Calculated properties

HSE06 run on Ge10SiC [Cm], at 2 GPa finished: near-Fermi-level density of states (DOS, window half-width ≈ 0.4 eV) = 0.051 states/eV per atom
PBEsol run on Li2WF6 [P-31m], P-31m order with 67% unlike pairs (remark: doubtful: the average over energy may be far from the value at the Fermi level itself, and can even change the other way) finished: near-Fermi-level density of states (DOS, window half-width ≈ 0.4 eV) = 0.904 states/eV per atom
PBEsol run on Al5IrCoTa [P1] finished: near-Fermi-level density of states (DOS, window half-width ≈ 0.4 eV) = 0.483 states/eV per atom, energy relative to the ordered Pmm2 structure = 25.73 meV atom⁻¹
PBEsol run on SnV2O6 [P-31m], no spin finished: near-Fermi-level density of states (DOS, window half-width ≈ 0.4 eV) = 0.654 states/eV per atom, energy difference E − EFM (reference initialized as FM) = 31.19 meV per V atom
PBEsol run on Mn4WTi [P-3m1] finished: near-Fermi-level density of states (DOS, window half-width ≈ 0.4 eV) = 1.331 states/eV per atom
r2SCAN run on PuAl3 [Pm-3m], +4.5% biaxial strain in the (001) plane, other dimensions held finished: near-Fermi-level density of states (DOS, window half-width ≈ 0.4 eV) = 0.989 states/eV per atom, largest on-site spin moment = 5.207 μB, energy relative to the unstrained structure = 41.83 meV atom⁻¹, half-trace of the in-plane stress tensor (compression negative) = 7.339 GPa
LDA run on W3TaSe8 [P-6m2] finished: near-Fermi-level density of states (DOS, window half-width ≈ 0.4 eV) = 0.209 states/eV per atom
r2SCAN+D3(BJ) run on C18H12CuS12 [P-1] finished: near-Fermi-level density of states (DOS, window half-width ≈ 0.4 eV) = 0.135 states/eV per atom
r2SCAN run on Ta2Ir5RuGe4 [I4/mmm], on the lattice of Ta2Ir5RuSi4 (remark: doubtful) finished: near-Fermi-level density of states (DOS, window half-width ≈ 0.4 eV) = 0.368 states/eV per atom
LDA (VWN) run on RuCoNi2Si8 [R-3m] finished: near-Fermi-level density of states (DOS, window half-width ≈ 0.4 eV) = 0.276 states/eV per atom
PBEsol run on IrGe4 [P3121] finished: near-Fermi-level density of states (DOS, window half-width ≈ 0.4 eV) = 0.247 states/eV per atom
r2SCAN run on triclinic WCuO4, +2% uniaxial strain along [001] finished: near-Fermi-level density of states (DOS, window half-width ≈ 0.4 eV) = 0.340 states/eV per atom, energy relative to the unstrained structure = 0.972 meV atom⁻¹, tension-positive uniaxial stress = 1.681 GPa
LDA run on Mo3NbS2Se6 [P-6m2] finished: near-Fermi-level density of states (DOS, window half-width ≈ 0.4 eV) = 0.200 states/eV per atom
HSE06 run on Ni6Ti7 [R-3m], +1.5% biaxial strain in the (0001) plane (remark: doubtful: the cell's symmetry or starting geometry may have kept it from a lower structure) finished: near-Fermi-level density of states (DOS, window half-width ≈ 0.4 eV) = 0.829 states/eV per atom, energy relative to the unstrained structure = 8.024 meV atom⁻¹, half-trace of the in-plane stress tensor (compression negative) = 3.214 GPa
PBEsol run on WHfO4 [P4/nbm] (remark: doubtful: a missing or small moment may come from starting with too little spin, or none) finished: near-Fermi-level density of states (DOS, window half-width ≈ 0.4 eV) = 0.612 states/eV per atom
PBEsol run on InMo3O9 [P6mm], +3.6% uniaxial strain along [0001], other dimensions held finished: near-Fermi-level density of states (DOS, window half-width ≈ 0.4 eV) = 0.307 states/eV per atom, near-EF spin polarization = 15.96 %, largest on-site spin moment = 0.222 μB, energy relative to the unstrained structure = 3.922 meV atom⁻¹, tension-positive uniaxial stress = 2.593 GPa
PBEsol run on La4Sc4Sb3As [Amm2] finished: near-Fermi-level density of states (DOS, window half-width ≈ 0.4 eV) = 0.953 states/eV per atom
r2SCAN+SOC run on Nb5BaO8 [P4/m], -0.75% biaxial strain in the (001) plane finished: near-Fermi-level density of states (DOS, window half-width ≈ 0.4 eV) = 0.163 states/eV per atom
GAM run on Cu3Ni4LuO12 [Im-3] finished: near-Fermi-level density of states (DOS, window half-width ≈ 0.4 eV) = 0.517 states/eV per atom
HSE06 run on GaMoZr4 [P4/mcc] finished: near-Fermi-level density of states (DOS, window half-width ≈ 0.4 eV) = 0.760 states/eV per atom, Voigt–Reuss–Hill shear modulus = 37.77 GPa, Hill-averaged Young's modulus = 102.6 GPa, elastic stiffness coefficient c11 = 171.8 GPa, elastic stiffness coefficient c12 = 100.8 GPa, elastic stiffness coefficient c13 = 91.19 GPa
SCAN run on CdNi3O4 [Pm-3n] finished: near-Fermi-level density of states (DOS, window half-width ≈ 0.4 eV) = 0.269 states/eV per atom
vdW-DF2 run on VKO2 [C2/m] finished: near-Fermi-level density of states (DOS, window half-width ≈ 0.4 eV) = 0.611 states/eV per atom, largest on-site spin moment = 1.608 μB
LDA run on gamma-In4Cu9, at 5 GPa finished: near-Fermi-level density of states (DOS, window half-width ≈ 0.4 eV) = 0.182 states/eV per atom
PBEsol run on ZrCaN2 [Imma] finished: near-Fermi-level density of states (DOS, window half-width ≈ 0.4 eV) = 0.135 states/eV per atom, energy relative to the ordered R-3m structure = 124.4 meV atom⁻¹
HSE06 run on Co6Hf3B3Si2Ge [Fmm2], -0.75% biaxial strain in the (001) plane finished: near-Fermi-level density of states (DOS, window half-width ≈ 0.4 eV) = 0.264 states/eV per atom, energy relative to the unstrained structure = 1.787 meV atom⁻¹, half-trace of the in-plane stress tensor (compression negative) = -3.289 GPa
r2SCAN run on Hf3Co2Ni2Si5 [Pmm2] finished: near-Fermi-level density of states (DOS, window half-width ≈ 0.4 eV) = 0.539 states/eV per atom
vdW-DF3-opt2 run on Pt12Rh2Ir [I4/m], at 10 GPa finished: near-Fermi-level density of states (DOS, window half-width ≈ 0.4 eV) = 1.486 states/eV per atom
BEEF-vdW run on Co4Mn3Ge [Fmmm] finished: near-Fermi-level density of states (DOS, window half-width ≈ 0.4 eV) = 0.629 states/eV per atom, near-EF spin polarization = 76.30 %, largest on-site spin moment = 2.931 μB
LDA run on C16H8Br8GaS4Se8 [C2/c] finished: near-Fermi-level density of states (DOS, window half-width ≈ 0.4 eV) = 0.072 states/eV per atom
optB88-vdW run on Co8MoWTi2 [P3m1] finished: near-Fermi-level density of states (DOS, window half-width ≈ 0.4 eV) = 1.512 states/eV per atom, near-EF spin polarization = -16.56 %, largest on-site spin moment = 0.990 μB
r2SCAN run on Ni12PtFe3 [P4/mmm] finished: near-Fermi-level density of states (DOS, window half-width ≈ 0.4 eV) = 0.766 states/eV per atom, near-EF spin polarization = -59.15 %, Voigt–Reuss–Hill shear modulus = 99.61 GPa, Hill-averaged Young's modulus = 258.4 GPa, elastic stiffness coefficient c11 = 294.1 GPa, elastic stiffness coefficient c12 = 175.0 GPa
r2SCAN run on La4PdIrSn8 [Cm] finished: near-Fermi-level density of states (DOS, window half-width ≈ 0.4 eV) = 0.451 states/eV per atom